When RhZn5 (P-62m) is calculated with r²SCAN, the formation energy is -0.2 eV per atom.

We ran r²SCAN on intermetallic Mg3HfRh4 (No. 166) and found that its formation energy is -0.7 eV per atom.

When TiAgIn (Cmcm) is calculated with r²SCAN, the formation energy is -0.2 eV per atom.

When CaCuGa (Imm2) is calculated with r²SCAN, the formation energy is -0.4 eV per atom.